Computed values

When the acid-hydrolytic rupture of the Si–N linkage of Si(NH₂)₃-NHSiF₃ (a molecular model of silicon nitride) by H₃O⁺ in aqueous media (microsolvated by 3 extra waters, 1 mol/L etchant, associative route) is calculated with ωB97M-V/SMD//B3LYP-D4 (remark: this method missed its lab check; the vibrations don't confirm a saddle), the electronic energy of the first transition state relative to the separated reactants (Si-O forms) is -69.6 kJ/mol.
When HO₂⁻ oxidation of the silicon–hydrogen bond of Si(OH)F₂-H in aqueous medium (reactants plus 3 explicit H2O, etchant conc. 1 M, multistep oxidative route) is calculated with ωB97M-V/SMD//B3LYP-D4 (remark: this method missed its lab check; the vibrations don't confirm a saddle), the electronic energy of the first transition state relative to the separated reactants (Si-O forms) is -30.9 kJ/mol.
When the hydrolysis of the Si–Cl bond in Si(SiH₃)₃–Cl (a cluster model of halogen-etched silicon) in aqueous solution (3 additional explicit water molecules, pure water, associative mechanism) is calculated with ωB97M-V/SMD//B3LYP-D4 (remark: this method missed its lab check; no saddle was found, so a constrained structure stands in for it), the electronic energy of the first transition state relative to the separated reactants (Si-O forms) is -17.8 kJ/mol.
When the Ge-Ge bond-breaking attack of HF₂⁻(aq) on the GeH(GeH₃)F-GeH₃ cluster model of germanium (microsolvated by 3 extra waters, 1 mol/L etchant, associative route) is calculated with ωB97M-V/SMD//B3LYP-D4 (remark: this method missed its lab check; no saddle was found, so a constrained structure stands in for it), the electronic energy of the first transition state relative to the separated reactants (Ge-F forms) is -12.4 kJ/mol and the electronic energy of the second transition state relative to the separated reactants (Ge-Ge breaks) is 77.7 kJ/mol.
We ran ωB97M-V/SMD//B3LYP-D4 on Ge–O bond cleavage in Ge(OH)₃-OGeH₃ (a cluster model of GeO₂) by H₂O₂ in aqueous solution with the reagent's O–O bond left intact (microsolvated by 3 extra waters, 1 mol/L etchant, associative route) (remark: this method missed its lab check; the vibrations don't confirm a saddle) and found that its electronic energy of the first transition state relative to the separated reactants (Ge-O forms) is -17.8 kJ/mol.
When the aqueous cleavage of the Si-Cl bond of SiH3-Cl by acid hydrolysis with H3O⁺ (3 further explicit waters, etchant at 1 mol/L, associative path) is calculated with ωB97M-V/SMD//B3LYP-D4 (remark: this method missed its lab check; no saddle was found, so a constrained structure stands in for it; probably too high, as the hydronium must stay beside the bond), the electronic energy of the first transition state relative to the separated reactants (Si-O forms) is -1.5 kJ/mol.
When aqueous-phase Si–N bond cleavage by H2O in the silicon nitride model cluster SiF₃-NH₂ (3 additional explicit water molecules, pure water, associative mechanism) is calculated with ωB97M-V/SMD//B3LYP-D4 (remark: this method missed its lab check; no saddle was found, so a constrained structure stands in for it), the electronic energy of the first transition state relative to the separated reactants (Si-O forms) is -18.3 kJ/mol.